First-principles data

At the LAK on r2SCAN geometries level, a Ga atom (bonded to 4 O; 3.19 Å from the defect) at an O vacancy (charge +2; the missing O was bonded to 2 In and 1 Ga; nearest metals In at 2.4 Å, Ga at 2.5 Å, In at 2.6 Å, Ga at 3.2 Å and In at 3.4 Å) in low-density amorphous InGaZnO4 (5.24 g/cm³) (remark: such values missed their lab check; a learned potential made the glass) shows a NQCC C_Q for Ga-71 of -22.3 MHz.